Simulation summary

| Crystal | Case | Theory | Remark | Occupied KS defect level relative to the CBM, charge state -1 [eV] |
|---|---|---|---|---|
| O vacancy capturing one H in amorphous In-Ti-O (In:Ti = 5:1) | mean across sites | hybrid DFT (HSE06) | a learned potential made the glass; not checked against measurements; leaves out levels buried in the valence band, so may be too shallow; some of its traps are shallow in r2SCAN, and may ionise in a larger cell | -1.02 |